Formula, Symmetry, Case, Functional, Remark, Result
polar orthorhombic (Pca21) HfO₂ with Sc on 12.5% of the cation sites and W on 6.25% of the cation sites, -, "no applied stress, one SQS realization with cell contents Hf₂₆Sc₄W₂O₆₄", HSE06, -, "direction-averaged clamped-strain static permittivity 22.6; static dielectric tensor component ε_11 at fixed strain, with 1 along the long axis a 18.9; static dielectric constant along b at fixed strain 25.0; static dielectric constant parallel to the polarization axis c at constant strain 24.0"
a-GaZnO (Ga:Zn = 1:2), -, "O atom (bonded to 1 Ga and 3 Zn; 3.59 Å from the defect) at interstitial H (charge +1; as a hydroxyl; nearest metals Zn at 2.5 Å, Ga at 2.5 Å, Zn at 2.6 Å, Zn at 2.9 Å and Zn at 3.1 Å)", r²SCAN, "not checked against measurements; a learned potential made the glass; without the cell's charged background, about 0.2 eV higher per unit of positive charge; with the core hole its sign may differ", initial-state oxygen 1s core-electron binding energy minus its mean value in the film without defects 0.24 eV; initial-state O 1s core-level shift (CLS) from the same atom's binding energy in the pristine structure 0.07 eV
Na substituted at the Nb position in non-crystalline Ni₆₀Nb₄₀, -, averaged over the different sites, r²SCAN, a learned potential made the glass, Bader charge on the Na atom 0.73 e; Na Bader volume 7.1 Å3; magnetic moment of Na 0 μB; first-neighbour distance of the Na atom 2.65 Å
amorphous indium gallium zinc oxide (In:Ga:Zn = 5:1:6 in atomic ratio) with interstitial hydrogen, -, "structure 1, 162 atoms per cell", HISS + transition-state theory with r2SCAN prefactors, "a learned potential made the glass; the activation energy is too high, to judge by measurements", "log10 of the diffusion pre-exponential factor D_0 in cm²/s, charge state +1, 100 to 400 °C -1.1"
amorphous In-Ga-Zn-O (In:Ga:Zn = 4:1:1), -, "Zn atom (bonded to 4 O; 3.78 Å from the defect) at an O vacancy holding two H (charge +2; as one H on metal and a hydroxyl; the missing O was bonded to 3 In; nearest metals In at 2.1 Å, In at 2.1 Å, In at 2.2 Å, In at 3.0 Å and In at 3.5 Å)", r²SCAN, such values missed their lab check; a learned potential made the glass; the structure isn't a minimum in HSE06, ⁶⁷Zn quadrupole coupling constant (C_Q) 22.1 MHz; asymmetry η_Q of the quadrupole coupling tensor 0.78
beta-gallium oxide, -, "F-for-O substitution next to a Fe-for-Ga substitution, charge 0, spin 2, on the O site with 3 Ga at a mean 1.91 Å and the Ga site with 6 O at a mean 2.00 Å, about C1 symmetry, nucleus: O with 3 Ga at 1.84 to 2.03 Å and 1 Fe at 2.13 Å, 2.13 Å from the atom with the most spin", r2SCAN on HSE06 geometries, "the sign means little, as η is near 1", ¹⁷O quadrupolar coupling constant C_Q 3.01 MHz
amorphous Si₃N₄ substrate covered with NH₂ at 4.3 per nm² and NH at 4.3 per nm², -, "etch step (*N)3Si(OH) + H2O(g) + H2O(g) → (*N)2Si(OH)2 + *NH + H2O(g) (H2O breaking the Si-N back bond, with a second H2O as the proton's relay), Si site with initial bond lengths Si-O 1.65 Å and Si-N 1.74, 1.75, 1.77 Å, breaking the 1.75 Å bond, 1.16 nm² cell", HSE06-D3(BJ)//r2SCAN+rVV10, "not checked against measurements; its edge-sharing tetrahedra may be unusually reactive; one patch of a glass that a learned potential made; one site of one small amorphous model; the surface is metastable, as it has a lower form", relative energy of the separated products (separated reactants = 0) -0.59 eV; final-state energy relative to the separated reactants (products still adsorbed) -1.05 eV; energy required to desorb the volatile reaction product 0.46 eV
monoclinic ZrO2, P21/c, "F on O's site next to Ga on Zr's site, charge -1, spin 1/2, on the O site with 3 Zr at a mean 2.09 Å, about C1 symmetry, nucleus: O with 2 Zr at 2.03 to 2.06 Å and 1 Ga at 2.07 Å, 2.07 Å from the atom with the most spin", r2SCAN on HSE06 geometries, this charge is never the stable one, ¹⁷O quadrupolar coupling constant C_Q -1.17 MHz; Voronoi spin population of the atom 0.041 electrons
amorphous In-Ga-Zn-O (In:Ga:Zn = 1:4:1), -, "O atom (bonded to 3 Ga; 3.06 Å from the defect) at an O vacancy holding one H (charge -1; as H on metal; the missing O was bonded to 1 In and 3 Ga; nearest metals Ga at 1.8 Å, Ga at 2.0 Å, In at 2.5 Å, Ga at 2.5 Å and Ga at 3.1 Å)", r²SCAN, "such values missed their lab check; a learned potential made the glass; metals trap two of the electrons, and in HSE06 such forms are almost never as stable as charge +1", ¹⁷O quadrupole coupling C_Q (eQV_zz/h) 4.40 MHz; asymmetry η_Q of the quadrupole coupling tensor 0.33
a-GaZnO (Ga:Zn = 1:1), -, "O atom (bonded to 2 Ga and 2 Zn at 1.86 to 2.21 Å), non-defective cell, melt-quench realization 5", r²SCAN, such values missed their lab check; a learned potential made the glass, ¹⁷O quadrupole coupling C_Q (eQV_zz/h) 2.70 MHz; asymmetry η_Q of the quadrupole coupling tensor 0.41
zinc blende aluminum arsenide, F4̄3m, "Si-for-Al substitution, charge +1, Td symmetry, atom: the defect's Si, with 4 As as neighbours", r²SCAN, -, on-site force constant along the stiffest axis (all other atoms fixed) 12.2 eV/Å²; middle eigenvalue of the on-site force-constant matrix with all other atoms held fixed 12.2 eV/Å²; smallest eigenvalue of the on-site force-constant matrix with all other atoms held fixed 12.2 eV/Å²
fcc Cu Σ5(210)[001] symmetric tilt grain boundary with substitutional Au, -, "gold at an areal density of one atom per 0.14 nm² of interface, tensile loading normal to the interface at 0 K, no transverse strain allowed, 30-site bicrystal with a minimum width of 3.6 Å and interfaces 12 Å apart", r²SCAN, -, "average transverse stress at the stress maximum along the load axis, positive in tension 12.8 GPa; shear stress on the boundary plane at the peak normal stress 0.0 GPa"
"ZnO:Be (25 cat%), layered hexagonal structure with the layers fixed flat", -, "ε_xx = ε_yy = -2% referred to the wurtzite phase's (0001) plane, one SQS realization, Zn₃₆Be₁₂O₄₈", r2SCAN+rVV10, -, "volume per cation site 21.42 Å3; c/a axial ratio 1.784; average in-plane stress (positive = tensile, negative = compressive) -12.6 GPa"
4H-silicon carbide, -, "Al-for-Si substitution next to an Al-for-Si substitution, Si(h)–Si(h) pair, M = 1 μB (q = -1), M = 0 μB (q = -2)", r²SCAN, the pair isn't bound at some charges; this method missed its lab check, (-/2-) thermodynamic transition level above the valence band edge 0.60 eV; (-/2-) thermodynamic transition level below the conduction band edge 2.01 eV
interstitial H near the interface of SiO₂ with the ±c faces of 4H-SiC, -, "d = 3.1 Å into a-SiO₂, interface 2 (4H-SiC C face, (0001̄)), 1O bonded at charge +1, 1O bonded at charge -1", TASK, "one site in one model; one charge is only metastable; its rebonding leaves an atom further out short of a bond; the H stays a proton, with its electrons on the stack's own atoms; the same calculation in HSE06 missed its lab check", +1/0 trap level above the valence band edge of 4H-SiC -0.06 eV
"Ru(101̄0) slab, initially bare, with H surface coverage of 26.2 atoms per square nanometre", -, "removal of one surface atom as RuH2(g), lateral cell area of 0.92 nm²", r2SCAN+rVV10, not checked against measurements; an upper bound; its electronic state is in doubt; r2SCAN+rVV10's magnetism here may be an artefact, "minimum removal energy over the sites sampled, any ligands coming from the surface 6.51 eV"
a-GaZnO (Ga:Zn = 5:1), -, "Ga atom (neighbours O at 1.92, 1.93, 2.01 and 2.09 Å; H at 1.55 Å; nearest metal Ga at 2.87 Å; 1.55 Å from the defect) at interstitial H (charge -1; as H on metal; nearest metals Ga at 1.6 Å, Ga at 2.3 Å, Ga at 2.6 Å, Ga at 3.0 Å and Ga at 3.2 Å)", LAK on r2SCAN geometries, such values missed their lab check; a learned potential made the glass; usually not the lowest form at this charge, ⁷¹Ga quadrupole coupling constant (C_Q) -29.7 MHz; asymmetry η_Q of the quadrupole coupling tensor 0.54
vitreous La₂Si₂O₇, -, "reaction La-O + CH3OH → La-OCH3 + H-O of one molecule with one La-O bond, one scissile bond of 2.16 Å chosen for a low-energy transition state and product, 6 O around the attacked La, 3 La around the leaving O at 127° and 138° to the scissile bond", transition-state theory on r2SCAN+rVV10, not checked against measurements; a learned potential made the glass; other bonds change too; the search is unsure in glasses with a metal; the attacked bond doesn't fully break; no tunnelling or back reaction, "log₁₀ k_eff (effective rate per bond in s⁻¹, equilibrium with 1 bar gas, 400 °C) 6.2; log₁₀ k_eff (effective rate per bond in s⁻¹, equilibrium with 1 bar gas, 900 °C) 5.4"
a Si dangling bond (backed by three Si) near the interface of HfO2 on Si(001), -, "0.7 Å into the Si from interface 2, the lower (001) face of Si against HfO2, total charge 0, reaction: Si-H + H′2 → Si-H′ + HH′", r²SCAN, one path at one site in one model; only H's modes are counted; the same calculation in HSE06 missed its lab check, "change in forward barrier height due to zero-point energy, for hydrogen -0.024 eV; zero-point energy contribution to the forward reaction barrier for deuterium -0.017 eV; ΔZPE of the reverse barrier with hydrogen -0.111 eV; ΔE_ZPE,rev (D) -0.079 eV; ZPE correction to the reaction energy (H) 0.088 eV; zero-point vibrational energy (ZPVE) correction to the energy of reaction, deuterium case 0.062 eV"
"PF adsorbate on Ni₂Al₃(101̄1), Al-terminated", -, -, rev-vdW-DF2, this method missed its lab check, "formation energy referenced to gas-phase HF, PH₃ and H₂ -1.84 eV"
amorphous In-Ga-Zn-O (In:Ga:Zn = 1:1:2), -, "O atom (neighbours Ga at 1.86 Å (which has 4 O), Zn at 1.97 Å (4 O), Zn at 2.10 Å (4 O), In at 2.39 Å (6 O)), sample 7, generated by quenching, no defect introduced, smeared by 1 eV, energy axis anchored to the peak position measured for ZnO", r2SCAN with half a core hole, not checked against measurements; a learned potential made the glass, "O K-edge XANES peak height (absolute cross section, peak 1 of 2) 1.50 Mb; σ_peak (O K-edge, 2nd of 2 peaks) 0.51 Mb"
otherwise H-covered Si(111), -, "band of the symmetric Si-H stretch of SiH2 bonded to Cl and Si (one mode per cell) at the reacting site after the step SiH2Cl2(g) → SiH2Cl* + Cl* (at two neighbouring top atoms (bare Si and bare Si)), 1.2 nm² cell", r2SCAN+rVV10, not checked against measurements; the product may have lower forms, infrared band strength per cell for out-of-plane polarisation 5.1 km/mol
"initially bare monoclinic HfO2(-111), then modified (O replaced by 2 Cl: 3.1 per nm²)", -, "recoil ejection of Hf from the surface, kick along the outward normal to the Hf atom, which has 4 Hf-O and 2 Hf-Cl bonds to the surface and lies 2.33 Å below the highest atom, 1.31 nm² cell at 0 K, one trajectory after a recoil of 21.91 eV, the departing fragment being the kicked atoms with any ligands that hung on them, less any that have broken away", r2SCAN molecular dynamics, "may be off, as the trajectory didn't conserve energy well", sum of the atomic-sphere magnetic moments of the departing fragment at 123.71 fs 0.00 μB; sum of the atomic-sphere magnetic moments of the departing fragment at 193.58 fs 0.00 μB; sum of the atomic-sphere magnetic moments of the departing fragment at 243.68 fs 0.00 μB; sum of the atomic-sphere magnetic moments of the departing fragment at 284.27 fs 0.00 μB; sum of the atomic-sphere magnetic moments of the departing fragment at 380.06 fs 0.00 μB
"bare θ-TaN(0001), ending in Ta", -, "C atom (in C2H6Si; bonded to 3 H and Si) of reacted SiMe3Cl (split into C2H6Si (on Ta), CH3 (on Ta) and Cl (on Ta)), coverage 1.12 per nm²", r2SCAN ΔSCF on r2SCAN+rVV10 geometries, "its lab check passed, but had no case like this; the surface is metastable, as it has a lower form; other products may be lower", "C 1s binding energy (referenced to the Fermi level, calibrated to one measured line) 284.06 eV"